First-principles data

Zr2N2O [C2/m, No. 12] by DFT (r2SCAN) -> average volume per atom 12.2 A^3/atom
BaSrAg2Au2Sn2Se8 [P2, No. 3], -2% equibiaxial strain in (001) by hybrid DFT (HSE06) -> average volume per atom 28.8 A^3/atom
NbWPtCu [Pmm2, No. 25], pressure: 16 GPa by r2SCAN+D3(BJ)-ATM -> average volume per atom 14.1 A^3/atom
CuZnO2 [P3m1, No. 156], uniaxial [1-100] strain of -2% by PET-OMat-S (machine-learned potential) -> average volume per atom 12.0 A^3/atom